rev-vdW-DF2//r2SCAN+rVV10 predicts that the reaction GeCl4(g) → GeCl3* + Cl* (dissociative adsorption) at the two atoms of the upper terrace's last dimer (bare Si and bare Si) on 2×1-reconstructed Si(001) with rebonded SB steps, otherwise H-terminated (lateral cell area of 4.73 nm²) (remark: not checked against measurements) has an adsorption energy before reaction (negative if bound) of -0.37 eV and a reaction energy (from the separated reactants to the product) of -3.07 eV.
r2SCAN+rVV10 gives the reaction O-InEt2* + O3 → O-InEt(OOOEt)* (oxidant's insertion; following O-H* + InEt3 → O-InEt2* + C2H6; the grafted In is bonded to one O and one OH of the surface) on α-cristobalite SiO2(101) with 4.9 single silanols per nm² (1.63 nm² cell) (remark: not checked against measurements; an electron probably moves on adsorption; the surface has already gained unpaired spins) an adsorption energy before reaction (negative if bound) of -1.26 eV.